Computed values

At the RPBE ΔSCF on r2SCAN+rVV10 geometries level, an O atom (bonded to H and O; donating an H bond to N) of intact adsorbed H2O2 on structurally distorted (100)-oriented cubic TaN with a bare surface (adsorption density 0.65 nm⁻²) (remark: not checked against measurements; the thin slab distorts; the surface is metastable, as it has a lower form; the slab is probably too thin, so it may be 0.4 eV off; at best metastable, as a reacted form is lower) shows a core-level O 1s binding-energy shift (relative to O bonded to H and O in gaseous H2O2, after adding the adsorbate-free surface's work function) of -5.85 eV. According to r2SCAN ΔSCF, an O atom (neighbours Ga at 1.79 Å (which has 4 O), Ga at 2.00 Å (5 O), In at 2.13 Å (5 O); 2.48 Å from the defect) at interstitial H (charge -1; as H on metal; nearest metals Ga at 1.8 Å, In at 2.0 Å, Ga at 2.8 Å, Ga at 3.0 Å and Ga at 3.2 Å) in amorphous In-Ga-Zn oxide (In:Ga:Zn = 2:3:1) (remark: not checked against measurements; a learned potential made the glass; usually not the lowest form at this charge; without the cell's charged background, about 0.2 eV higher per unit of positive charge) has a core-level O 1s binding-energy shift (relative to its element's mean in the defect-free film) of -0.47 eV. According to HSE06 ΔSCF on r2SCAN geometries, an O atom (neighbours Ga at 1.84 Å (which has 3 O), Zn at 1.87 Å (4 O), Zn at 1.92 Å (4 O); 2.97 Å from the defect) at an O vacancy holding one H (charge -1; as H on metal; the missing O was bonded to 1 Ga and 3 Zn; nearest metals Ga at 1.7 Å, Zn at 1.8 Å, Zn at 2.1 Å, Ga at 3.7 Å and In at 3.7 Å) in low-density a-InGaZnO4 model with ρ = 4.75 g·cm⁻³ (remark: not checked against measurements; a learned potential made the glass; it may ionize in a larger cell; metals trap two of the electrons, and in HSE06 such forms are almost never as stable as charge +1; without the cell's charged background, about 0.2 eV higher per unit of positive charge) has a core-level O 1s binding-energy shift (relative to its element's mean in the defect-free film) of -0.97 eV. According to PBEsol ΔSCF on r2SCAN+rVV10 geometries, an O atom (in C3H9HfO3; bonded to C and Hf, and to Si of the surface) of reacted Hf(OMe)4 (split into C3H9HfO3 (on O and Si) and CH3O (on Si)) on surface of dried amorphous SiO2, with exposed Si atoms under strain and 1.4 free OH per square nanometre (adsorption density 0.69 nm⁻²) (remark: not checked against measurements; one small patch, and a learned potential made the glass; the surface is metastable, as it has a lower form; other products may be lower) has a core-level O 1s binding-energy shift (relative to O bonded to C and Hf in gaseous Hf(OMe)4) of 2.12 eV. According to LAK ΔSCF on r2SCAN geometries, an O atom (neighbours Zn at 1.88 Å (which has 4 O), Zn at 2.04 Å (4 O), In at 2.12 Å (6 O), Zn at 2.14 Å (5 O)) in amorphous 1:1:2 indium-gallium-zinc oxide (non-defective cell, melt-quench realization 6) (remark: not checked against measurements; a learned potential made the glass) has a core-level O 1s binding-energy shift (relative to its element's mean in the defect-free film) of 0.01 eV. According to HSE06 ΔSCF on r2SCAN geometries, an O atom (of a hydroxyl; neighbours Zn at 2.01 Å (which has 4 O), In at 2.19 Å (6 O), Zn at 2.28 Å (5 O); H at 0.974 Å; 0.97 Å from the defect) at an O vacancy holding two H (charge +2; as one H on metal and a hydroxyl; the missing O was bonded to 2 Ga and 1 Zn; nearest metals Ga at 1.8 Å, Zn at 1.9 Å, Ga at 2.0 Å, Ga at 3.2 Å and Ga at 3.4 Å) in amorphous 1:1:4 indium-gallium-zinc oxide (remark: a learned potential made the glass; without the cell's charged background, about 0.2 eV higher per unit of positive charge) has a core-level O 1s binding-energy shift (relative to its element's mean in the defect-free film) of 0.86 eV. At the PBEsol ΔSCF on HSE06 geometries level, an O atom (bonded to 1 Si at 1.65 Å, 1 Ga at 1.90 Å and 1 Zn at 2.17 Å; bonded to the added Si; 3.9 Å into the amorphous InGaZn4O7 from the interface) at Si on Zn's site with added H (charge +1; 2.6 Å into the amorphous InGaZn4O7 from the interface) in a stack of a-Al2O3 on a-InGaZn4O7 (remark: atoms' shifts narrowly missed their lab check; one small model of the interface; includes a wider rearrangement of the stack) shows a core-level O 1s binding-energy shift (relative to the same atom without the defect) of 1.90 eV, an initial-state part of the O 1s shift (relative to the same atom without the defect) of 1.40 eV and a final-state (screening) part of the O 1s shift (relative to the same atom without the defect) of 0.50 eV. At the PBEsol ΔSCF on r2SCAN geometries level, O(i)-O(i) in beta-Si3N4 (charge 0, on the N site with 3 Si at 1.73 to 1.74 Å, atom: O with 2 Si at 1.58 to 1.83 Å, part of the defect) (remark: such values missed their lab check) shows a core-level O 1s binding-energy shift (relative to O on N's site at charge +1) of -3.16 eV. According to HSE06 ΔSCF on r2SCAN+rVV10 geometries, a surface O atom (bonded to 4 Zn; 2.0 Å below the surface's top heavy atom; one of 6 alike) of fluorinated wurtzite ZnO(0001), with 5.6 bridging F per nm² (remark: its lab check passed, but had no case like this; the slab has an unscreened polarization field; the slab's own field lowers the top's lines by roughly 0.2 eV against the substrate's) has a core-level O 1s binding-energy shift (relative to the substrate's own line) of -0.15 eV. According to LAK ΔSCF on r2SCAN geometries, an O atom (neighbours Zn at 1.89 Å (which has 3 O), Zn at 1.99 Å (4 O), Zn at 2.09 Å (4 O), In at 2.17 Å (5 O); 2.84 Å from the defect) at an O vacancy holding one H (charge +1; as H on metal; the missing O was bonded to 1 In, 1 Ga and 1 Zn; nearest metals Ga at 1.8 Å, In at 2.1 Å, Zn at 2.4 Å, In at 3.2 Å and Zn at 3.3 Å) in amorphous 4:2:3 indium-gallium-zinc oxide (remark: not checked against measurements; a learned potential made the glass; without the cell's charged background, about 0.2 eV higher per unit of positive charge) has a core-level O 1s binding-energy shift (relative to its element's mean in the defect-free film) of 0.09 eV. According to HSE06 ΔSCF on r2SCAN geometries, H(i)-H(i) in alpha-BeO (charge 0, atom: O with 4 Be at 1.61 to 1.72 Å, 1.8 Å from the defect) (remark: such values missed their lab check) has a core-level O 1s binding-energy shift (relative to the perfect crystal) of -0.27 eV. At the HSE06 ΔSCF level, an O atom (bonded to 3 Hf at 2.02 to 2.19 Å; 2.0 Å into the amorphous HfO2 from the SiO2/HfO2 interface nearest the channel's upper face) in a stack of HfO2/nitrided SiO2/Si(001) (remark: atoms' shifts narrowly missed their lab check; one small model of the interface; includes this model's interface dipole) shows a core-level O 1s binding-energy shift (relative to the mean line inside the amorphous SiO2 on the channel's upper face) of -1.29 eV.